crystal, symmetry, functional, formation enthalpy [eV atom⁻¹]
CaBi3, Pm-3m, r²SCAN+rVV10, -0.42
LiCaP, "Pnma, No. 62", r²SCAN+U, -1.20
Y6O, Pnma, r²SCAN, -0.86
Li11TiAs5, Cm, r²SCAN, -0.83
KAg₃S₂, "Fd-3m, No. 227", r²SCAN+rVV10, -0.47
Er₂CuGe₄O₁₂, "P-1, No. 2", r²SCAN, -2.31
MnCo₆Al₅, "Cmmm, No. 65", r²SCAN, -0.46
NiAs-type IrSb, -, PBEsol, -0.17